First-principles data

r2SCAN+rVV10 gives Cs2PbPuSe4 (space group P2/m) a magnetic moment per atom of 0.0 Bohr magnetons per atom.
r2SCAN predicts that LiNp4O12 (space group P-1) has a magnetic moment per atom of 0.1 Bohr magnetons per atom.
r2SCAN gives Pd2AuF8 (space group C2/m) a magnetic moment per atom of 0.0 Bohr magnetons per atom.
r2SCAN+rVV10 gives NbTeSe (space group R3m) a magnetic moment per atom of 0.3 Bohr magnetons per atom.